Computed values

Within r2SCAN, rhombohedral CeTh3O8 (space group R-3m, rhombohedral) is found to have a lattice contribution to the thermal conductivity at 300 K, maximized over direction (Boltzmann equation, r2SCAN functional) of 10.45 W/(m K).
Within r2SCAN, AgInS2 (space group P-4m2) is found to have a lattice contribution to the thermal conductivity at 300 K, maximized over direction (Boltzmann equation, r2SCAN functional) of 1.74 W/(m K).
Within r2SCAN, CdZnGe2P4 (space group I-4) is found to have a lattice contribution to the thermal conductivity at 300 K, maximized over direction (Boltzmann equation, r2SCAN functional) of 19.45 W/(m K).
trigonal calcium magnesium nitride (space group P-3m1, trigonal) was studied in r2SCAN, where its lattice contribution to the thermal conductivity at 300 K, maximized over direction (Boltzmann equation, r2SCAN functional) equals 16.29 W/(m K).
Within r2SCAN, monoclinic YAl3N4 (space group Cm, monoclinic) is found to have a lattice contribution to the thermal conductivity at 300 K, maximized over direction (Boltzmann equation, r2SCAN functional) of 43.20 W/(m K).
Within r2SCAN, trigonal CsAsTeO6 (space group P312, trigonal) is found to have a lattice contribution to the thermal conductivity at 300 K, maximized over direction (Boltzmann equation, r2SCAN functional) of 8.64 W/(m K) and a lattice thermal conductivity enhancement on isotopic purification at 300 K (r2SCAN) of 1.17 %.
HfTeSe4 (space group P2/m) was studied in r2SCAN+rVV10, where its lattice contribution to the thermal conductivity at 300 K, maximized over direction (Boltzmann equation, r2SCAN functional) equals 5.97 W/(m K).
Within r2SCAN, tetragonal LuZnAsO (space group P4/nmm, tetragonal) is found to have a lattice contribution to the thermal conductivity at 300 K, maximized over direction (Boltzmann equation, r2SCAN functional) of 6.11 W/(m K) and a lattice thermal conductivity enhancement on isotopic purification at 300 K (r2SCAN) of 0.46 %.
Within r2SCAN, Mn3CrSe6 (space group R-3) (temperature: 300) (remark: without scattering by electrons or spins; metallic, and in good metals electrons carry most of the heat; the lattice part leaves out scattering by electrons, so may be too high) is found to have a lattice contribution to the thermal conductivity at 300 K, maximized over direction (Boltzmann equation, r2SCAN functional) of 2.57 W/(m K), an average lattice thermal conductivity κ_L at 300 K without isotope scattering (Boltzmann transport equation, r2SCAN) of 2.13 W/(m K), a r2SCAN-BTE κ_l ∥ a at 300 K of 2.57 W/(m K), a lattice contribution to the thermal conductivity along b at 300 K (Boltzmann transport, r2SCAN meta-GGA) of 2.57 W/(m K) and a lattice thermal conductivity along [001] at 300 K obtained by solving the BTE with r2SCAN force constants of 1.19 W/(m K).
Within r2SCAN, InGaSe3 (space group P61) is found to have a lattice contribution to the thermal conductivity at 300 K, maximized over direction (Boltzmann equation, r2SCAN functional) of 2.12 W/(m K).
Within r2SCAN, K2Mg3SiP4 (space group C222) is found to have a lattice contribution to the thermal conductivity at 300 K, maximized over direction (Boltzmann equation, r2SCAN functional) of 2.50 W/(m K).
Within r2SCAN+rVV10, Ga4SnSb2S (space group I-42m) is found to have a lattice contribution to the thermal conductivity at 300 K, maximized over direction (Boltzmann equation, r2SCAN functional) of 9.90 W/(m K).
stannite-type CuZn2InS4 was studied in r2SCAN, where its lattice contribution to the thermal conductivity at 300 K, maximized over direction (Boltzmann equation, r2SCAN functional) equals 13.61 W/(m K) and its lattice thermal conductivity enhancement on isotopic purification at 300 K (r2SCAN) equals 1.39 %.
tetragonal Li2MgGeTe4 (space group I-4, tetragonal) was studied in r2SCAN+rVV10, where its lattice contribution to the thermal conductivity at 300 K, maximized over direction (Boltzmann equation, r2SCAN functional) equals 3.01 W/(m K).
Within r2SCAN, ZnAs2 (space group P21/c) is found to have a lattice contribution to the thermal conductivity at 300 K, maximized over direction (Boltzmann equation, r2SCAN functional) of 12.30 W/(m K).
Within r2SCAN+rVV10, hexagonal trilithium antimonide (space group P63/mmc, hexagonal) is found to have a lattice contribution to the thermal conductivity at 300 K, maximized over direction (Boltzmann equation, r2SCAN functional) of 3.14 W/(m K).
Within r2SCAN, tetragonal ordered Cd0.8Zn0.2S (space group I-4, tetragonal) (temperature: 300) is found to have a lattice contribution to the thermal conductivity at 300 K, maximized over direction (Boltzmann equation, r2SCAN functional) of 9.29 W/(m K), an average lattice thermal conductivity κ_L at 300 K without isotope scattering (Boltzmann transport equation, r2SCAN) of 9.01 W/(m K), a four-phonon (4ph) share of scattering among the phonons responsible for heat transport at 300 K from the Peierls–Boltzmann equation in r2SCAN of 22.7 %, a κ-weighted median phonon MFP (r2SCAN, BTE, 300 K) of 193.4 nm, a r2SCAN-BTE κ_l ∥ a at 300 K of 9.29 W/(m K) and a lattice contribution to the thermal conductivity along b at 300 K (Boltzmann transport, r2SCAN meta-GGA) of 9.29 W/(m K).
Within r2SCAN, tetragonal CuZn2GaTe4 (space group I-42m, tetragonal) is found to have a lattice contribution to the thermal conductivity at 300 K, maximized over direction (Boltzmann equation, r2SCAN functional) of 12.24 W/(m K).
tetragonal AgZn2AlTe4 (space group I-4, tetragonal) (temperature: 300) was studied in r2SCAN, where its lattice contribution to the thermal conductivity at 300 K, maximized over direction (Boltzmann equation, r2SCAN functional) equals 4.44 W/(m K), its average lattice thermal conductivity κ_L at 300 K without isotope scattering (Boltzmann transport equation, r2SCAN) equals 4.37 W/(m K), its four-phonon (4ph) share of scattering among the phonons responsible for heat transport at 300 K from the Peierls–Boltzmann equation in r2SCAN equals 20.3 %, its κ-weighted median phonon MFP (r2SCAN, BTE, 300 K) equals 173.7 nm, its r2SCAN-BTE κ_l ∥ a at 300 K equals 4.44 W/(m K) and its lattice contribution to the thermal conductivity along b at 300 K (Boltzmann transport, r2SCAN meta-GGA) equals 4.44 W/(m K).
tetragonal AgCuIn2Se4 (space group I-4, tetragonal) was studied in r2SCAN+rVV10, where its lattice contribution to the thermal conductivity at 300 K, maximized over direction (Boltzmann equation, r2SCAN functional) equals 1.89 W/(m K).
Within r2SCAN, tetragonal HgBeSe2 (space group I-42d, tetragonal) is found to have a lattice contribution to the thermal conductivity at 300 K, maximized over direction (Boltzmann equation, r2SCAN functional) of 1.57 W/(m K).
Within r2SCAN, orthorhombic bismuth metasilicate (space group Cmc21, orthorhombic) is found to have a lattice contribution to the thermal conductivity at 300 K, maximized over direction (Boltzmann equation, r2SCAN functional) of 3.15 W/(m K).
CaMgS2 (space group R-3m) was studied in r2SCAN, where its lattice contribution to the thermal conductivity at 300 K, maximized over direction (Boltzmann equation, r2SCAN functional) equals 10.47 W/(m K).
Within r2SCAN+rVV10, tetragonal Cd4BeS5 (space group I-4, tetragonal) is found to have a lattice contribution to the thermal conductivity at 300 K, maximized over direction (Boltzmann equation, r2SCAN functional) of 5.88 W/(m K).